Within r2SCAN meta-GGA, a thin film exposing the (100) face of LaAg4Al2 (thickness t ≈ 10 Å (ordered-cell indices), Li substitution at the outermost Ag sites) is found to have a computed band gap Eg of 0.0 eV.

Within r2SCAN+SOC, Mg3Au2Ag2(11-20) [R-3m] (d_slab = 9.2 Å) is found to have a computed band gap Eg of 0.0 eV.

CaH2PbO2Br2(010) [Cm] (d_slab = 5.8 Å) was studied in HSE06 hybrid DFT, where its computed band gap Eg equals 4.1 eV.

Sr2GeO4 [Fddd] was studied in r2SCAN meta-GGA, where its computed band gap Eg equals 4.1 eV.

A (001) film of MgRuO4 (about 8 Å thick ({101} on the underlying tetragonal axes)) was studied in HSE06 hybrid DFT (remark: doubtful), where its computed band gap Eg equals 0.5 eV.

Within HSE06 hybrid DFT, ordered Cd0.75Zn0.25S0.75Te0.25(11-20) [P3m1] (d_slab = 8.3 Å) is found to have a computed band gap Eg of 2.4 eV.

Within OFR2, BaSn2Te3 [P-3m1] is found to have a computed band gap Eg of 0.8 eV.

Within HSEsol, Y5AuTe4 [I4/m] is found to have a computed band gap Eg of 0.0 eV.